Computed values

compound; space group; case; functional; calculated energy gap [eV]; measured
(11-20) hexagonal magnesium oxide MgO surface; P63mc; slab thickness = 8.1 Å; HSE03; 4.21; bulk MgO (Fm-3m): band gap 7.7 eV (direct, optical)